Computed values

rev-vdW-DF2//r2SCAN+rVV10 gives the reaction Si-H* + AlMe3 → Si-AlMe2* + CH4 (ligand exchange on a hydrogen-ended surface) on 4H-SiC(0001) with every top-layer Si capped by one H (lateral cell size 0.98 nm²) (remark: not checked against measurements; on the hexagonally stacked one of this polytype's two terraces) an E_act (adsorbed reactants → TS) of 1.51 eV, an ETS relative to the separated reactants of 1.12 eV, a reverse barrier height measured from the adsorbed product state of 1.60 eV and an overall barrier for reaction and desorption, taken as the largest uphill energy difference from any earlier to any later state of 1.51 eV.